DFT results

* interstitial H near the interface of amorphous Al2O3 on amorphous InGaZnO4, 2.2 Å into the amorphous InGaZnO4 from interface 2, bonded to 1 O at charge +1, bonded to 1 In at charge -1: DFT-HSE06 (remark: one site in one model; one charge is only metastable; the glass itself may hold the carrier; this method missed its lab check) defect level (+1/-1) above EV of a-InGaZnO₄ 3.46 eV, trap depth below the conduction band of amorphous InGaZnO₄, +1/-1 transition -0.83 eV, defect level (+1/-1) above EV of a-Al₂O₃ 3.35 eV, trap depth below the conduction band of amorphous Al₂O₃, +1/-1 transition 2.09 eV
* V_O with 2 N substituting for 2 adjacent O, near the amorphous SiO₂/amorphous InGaZnO₄ interface, 1.3 Å from interface 1 on the amorphous InGaZnO₄ side: TASK (remark: one site in one model; a metastable level in HSE06; the glass itself may hold the carrier; the same calculation in HSE06 missed its lab check) defect level (+1/0) above EV of a-InGaZnO₄ 0.46 eV